Simulation summary

Compound  Case  Functional  Remark  Theoretical gap of the thin slab with its surface states (at the transition state) [eV]
α-cristobalite SiO2(101) surface with 4.9 single silanol groups/nm²  reaction O-H* + Si2Cl6 + NH3 → O-Si(SiCl3)Cl2* + NH3·HCl (first ligand exchange; SiCl3 = trichlorosilyl), calculated in a cell of 1.63 square nanometers  HSE06-D3(BJ)//r2SCAN+rVV10  the saddle covers only part of the step  5.90